Calculated properties

Formula, Case, Theory, Remark, Solution energy (against bulk Cu) [eV], Solution energy at the easiest hop's saddle (against bulk Cu) [eV]
Cu atom dissolved interstitially in amorphous Ru70Ta30, "relaxed from the largest voids, site-averaged", r2SCAN meta-GGA, not checked against measurements; a learned potential made the glass, 0.41, 1.77